First-principles data

At the rev-vdW-DF2 level, Sb substituting for one Sc atom at a depth of 4.8 Å in Sc-terminated ScSi(010) (lattice constants c < a < b) shows a Δz of Sb from the topmost clean-surface atoms (positive outward) of -4.43 Å, an off-site displacement of Sb of 0.39 Å, a shortest Sb–Si distance of 2.66 Å, a shortest Sb–Sc distance of 3.23 Å, a QTAIM charge of Sb of -0.20 e and a largest host-lattice atomic displacement u_max of 0.31 Å.

According to rev-vdW-DF2, a single Sb dopant replacing a host atom 5.2 Å under the Mo(111) surface has a Δz of Sb from the topmost clean-surface atoms (positive outward) of -5.10 Å, an off-site displacement of Sb of 0.10 Å, a shortest Sb–Mo distance of 2.74 Å, a QTAIM charge of Sb of -0.35 e and a largest host-lattice atomic displacement u_max of 0.13 Å.

According to rev-vdW-DF2, a single Sb dopant replacing a host atom 4.4 Å under the Ru(10-11) surface has a Δz of Sb from the topmost clean-surface atoms (positive outward) of -4.34 Å, an off-site displacement of Sb of 0.04 Å, a shortest Sb–Ru distance of 2.70 Å, a QTAIM charge of Sb of 0.48 e and a largest host-lattice atomic displacement u_max of 0.13 Å.